When Ge–Si bond cleavage in GeH2(SiH3)-SiH3 (SiGe cluster model) by HF with acetic acid in aqueous solution (adduct-free direct pathway, 1 M etchant as a preformed complex, 3 added explicit waters) is calculated with LC-ωPBE-D3(BJ)/SMD//B3LYP-D4 (remark: this method missed its lab check; the change with temperature is unreliable; ωB97M-V's barriers for Ge and SiGe are far above those from measured etch rates), the log10 of the reaction rate per bond in 1/s from the Eyring equation at 80 °C with the preassociated etchant complex at 1 M is -14.1.

When the aqueous cleavage of the Si-O bond of SiF2-O in the ring SiF2O(SiH2O)4 (a cluster model of SiO2) by water (helped by H3PO4) (3 additional explicit H₂O, etchant at 1 mol L⁻¹, associative reaction path) is calculated with ωB97M-V/C-PCM//B3LYP-D4 (remark: this method missed its lab check; the change with temperature is unreliable), the log10(k_Eyring/s⁻¹) per bond at 80 °C with 1 mol/L etchant is 0.5 and the log10(k_Eyring/s⁻¹) per bond at 160 °C with 1 mol/L etchant is 0.6.